DFT results

We ran r²SCAN+rVV10 on polar orthorhombic (Pca21) Hf0.5Zr0.5O2 with Er on 6.25% of the cation sites and compensating vacancies on 1.56% of the O sites (clamped to the polar phase's (001) plane at -2% biaxial strain, in its own lowest orientation, one quasi-random Hf15Zr15Er2O63 cell) and found that its unit-cell volume per cation site is 33.73 Å^3 and its mean in-plane stress (tensile positive) is -1.1 GPa.

We ran r2SCAN on a Zn atom (bonded to 6 O; 3.59 Å from the defect) at interstitial H (charge -1; as a hydroxyl; nearest metals Ga at 2.4 Å, Ga at 2.6 Å, Ga at 2.8 Å, Ga at 2.9 Å and Ga at 3.1 Å) in amorphous Ga-Zn-O with Ga:Zn = 2:1 (remark: such values missed their lab check; a learned potential made the glass; metals trap two of the electrons) and found that its ⁶⁷Zn quadrupolar coupling constant C_Q is -14.5 MHz and its quadrupolar asymmetry parameter η_Q is 0.76.

When an O atom (bonded to 4 Zn at 1.93 to 2.08 Å) in amorphous Ga-Zn-O with Ga:Zn = 1:5 (quenched sample no. 4, free of defects) is calculated with r²SCAN with semicore states (remark: such values missed their lab check; a learned potential made the glass), the nuclear quadrupole coupling constant C_Q of ¹⁷O is 3.88 MHz.

We ran LAK on r²SCAN+rVV10 geometries on W-site-doped 2H-WSe2 (P63/mmc) with an atomic ratio Zr/(W + Zr) of 4.17% (6.7×10²⁰ cm⁻³) (layered bulk, neutral dopants in a periodic supercell, undoped r2SCAN+rVV10 lattice parameters, without SOC) (remark: the same calculation in HSE06 missed its lab check) and found that its optical effective mass of the undoped host at the same hole concentration in the rigid-band approximation is 0.839 mₑ and its unscreened Drude plasma frequency of the pure host with equivalent rigid-band hole doping is 1.49 eV.

When the 14 O atoms (those within 4 Å of the defect) at an O vacancy holding one H (charge +1; as H on metal; the missing O was bonded to 3 In; nearest metals In at 2.2 Å, In at 2.5 Å, In at 2.6 Å, In at 2.8 Å and Ga at 3.0 Å) in amorphous In-Ga-O with In:Ga = 3:1 is calculated with r2SCAN (remark: not checked against measurements; a learned potential made the glass; without the cell's charged background, about 0.2 eV higher per unit of positive charge), the mean initial-state ΔE_B(O 1s) relative to the same atoms with no defect is 0.05 eV.

When an Al atom (in C3H7AlO; bonded to O, and to 3 O of the surface) of the adsorbed product of the step O-H* + O-AlMe(OiPr)* → (O)2Al(OiPr)* + CH4 (earlier: AlMe2(OiPr) monomer binds at O-H and loses Me as CH4) on amorphous InGaZnO4 with 6.9 OH per nm² (coverage 0.86 per nm²) is calculated with r²SCAN ΔSCF on r²SCAN+rVV10 geometries (remark: not checked against measurements; one small patch, and a learned potential made the glass; the surface is metastable, as it has a lower form; the product may have lower forms), the E_B(Al 2p3/2) − E_B(Al 2p3/2 of gaseous AlMe2(OiPr), site bonded to O and 2 C) is -0.44 eV, the initial-state part of the Al 2p3/2 shift (relative to Al bonded to O and 2 C in gaseous AlMe2(OiPr)) is 0.66 eV and the final-state shift ΔE_f of the Al 2p3/2 level relative to Al bonded to O and 2 C in gaseous Me2Al(O-i-Pr) is -1.10 eV.

When the aqueous cleavage of the W-O bond of WO2(OH)-OWO2OH (a cluster model of WO3) by acid hydrolysis with H3O⁺ (no further explicit waters, etchant at 1 mol/L, hydrolysis) is calculated with r²SCAN-D4/SMD//B3LYP-D4 (remark: this method missed its lab check; in ωB97M-V/SMD it lies below a neighboring minimum, so is no barrier from that side; includes the metal's uptake of water; the metal may hold too few waters; with so few waters the separated reactants lie too high, so the etchant seems too reactive; forms with a further bridge, which can be much lower, were left out), the free energy change from the separate reactants to the W-O bond-breaking transition state at 25 °C is 14.3 kJ/mol.

When the reaction O-H* + ZrCl4 → O-ZrCl3* + HCl (first ligand exchange) on m-HfO2(-111) surface with mixed hydroxylation, 2.3 bridging and 2.3 terminal OH per nm² (1.31 nm² supercell) is calculated with HSE06-D3(BJ)//r²SCAN+rVV10 (remark: r2SCAN+rVV10 missed its lab check on barriers; a lower path may exist; other bonds change too), the ΔE‡ (from the adsorbed state) is 1.16 eV and the E_a,overall incl. desorption (largest energy increase from any state to a later one) is 1.25 eV.